Calculated properties

Q: What does r2SCAN give for Zn2Sn2PBi2Sb (P1) (remark: doubtful: it includes the strain energy of another functional's geometry)?
A: The mixing enthalpy with respect to C2 Zn2Sn2PSb3 and C2 Zn2Sn2PBi3 is -0.854 meV atom⁻¹.